## non-crystalline InGaZnO4, Zn atom (bonded to 4 O; 3.95 Å from the defect) at an O vacancy holding two H (charge 0; as two H on metals; the missing O was bonded to 1 In, 1 Ga and 1 Zn; nearest metals Ga at 1.9 Å, Zn at 2.3 Å, In at 2.5 Å, Ga at 2.8 Å and Ga at 3.1 Å)
LAK on r2SCAN geometries results
remark: such values missed their lab check; a learned potential made the glass; includes a lasting rearrangement of the glass
⁶⁷Zn NQCC (C_Q): 27.6 MHz